Crystal, Symmetry, Method, Result
Cs2NpPuSe4, "P2/m, monoclinic", r2SCAN+rVV10, energy above hull (E_hull) 0.0 meV per atom; cohesion energy 4.44 eV atom⁻¹; density 6.52 g/cm^3
Cs2MgCdP2, "P-4m2, tetragonal", r2SCAN+rVV10, average volume per atom 28.7 Å^3/atom
V2WCr2, "Cmcm, orthorhombic", r2SCAN, nearest-neighbour bond length d(V–Cr) 2.52 Å; nearest-neighbour bond length d(W–Cr) 2.57 Å
Ba3Zr2S7, "P42/mnm, tetragonal", r2SCAN+rVV10, electron band mass 0.35 m0